Calculated properties

(001) anticotunnite Na₂S surface, 12.5 Å thick layer | PET-OMat-S (machine-learned potential) | surface energy 0.36 J/m²
TaNb₂V₃N₆ (space group P-6m2, hexagonal) | revPBE | density of states within about 0.4 eV of the Fermi level 0.188 states/eV per atom
(110) PtHgSn surface (space group F-43m, cubic), 9.1 Å thick layer | DFT-PBEsol | density of states within about 0.2 eV of the Fermi level 0.487 states/eV per atom
Zn2STe (space group P3m1), (11-20) surface, 4.0 Å film | HSE03 | computed band gap 3.69 eV [measured: bulk ZnS0.5Te0.5 (alloy): band gap 2.36 eV]
PtTe (space group R-3m, rhombohedral) | DFT-PBEsol | density of states within about 0.2 eV of the Fermi level 0.473 states/eV per atom | mean Fermi velocity 7.758 10⁵ m/s
Ge₃Si₁₁ (space group Cm, monoclinic), neutral vacant Ge site (Va_{Ge}) (site 2 of 3), 56-atom supercell | DFT-r2SCAN | mean outward shift of the defect site's first shell of neighbours -0.301 Å | largest shift of a host atom 0.439 Å
(11-20) layered LiNbO₂ surface, 7.3 Å thick layer | DFT (LDA) | ionization potential 3.37 eV
TiNbC (space group P3m1, trigonal) | DFT-r2SCAN | density of states within about 0.2 eV of the Fermi level 0.945 states/eV per atom | mean Fermi velocity 2.700 10⁵ m/s
(11-20) Al₃PAsSb surface (space group P3m1, trigonal), 4.1 Å thick layer | HSE06+D3(BJ) | computed band gap 2.58 eV
Hg₇Se₂Te₅ (space group Cm, monoclinic) | MACE-MPA-0+D3(BJ) (machine-learned potential) | volume 33.7 Å³ per atom
ZrSn₃Se₂S₆ (space group C2/m, monoclinic) | r2SCAN+D3(BJ) | hole mass (harmonic mean over directions) 0.563 m_e | energy of mixing from ZrSn3Se8 and ZrSn3S8 in the P-3m1 structure 8.000 meV/atom
δ-HfN, O substitutional on N (O_{N}), 1/16 substitution | DFT-PBEsol | density of states within about 0.4 eV of the Fermi level 0.300 states/eV per atom
CdCl₂, Sb substitutional on Cd (Sb_{Cd}) in a sheet, 25% Sb doping | DFT (LDA) | ionization potential 5.29 eV
YC₆ (space group P6₃/mmc, hexagonal), neutral vacant Y site (Va_{Y}), carbon-rich, 42 atoms/cell | vdW-DF (remark: doubtful: it includes the strain energy of another functional's geometry) | formation energy -0.14 eV
CoNiSi₂As₂ (space group R3m, rhombohedral), neutral vacant Si site (Va_{Si}) (next to 6 As, 3 Co and 1 Ni), 24-atom supercell | r2SCAN+rVV10 | density of states within about 0.4 eV of the Fermi level 0.436 states/eV per atom
BaCl₂, (001) slab, thickness t ≈ 9 Å | DFT-HSE06 | computed smallest direct gap 6.485 eV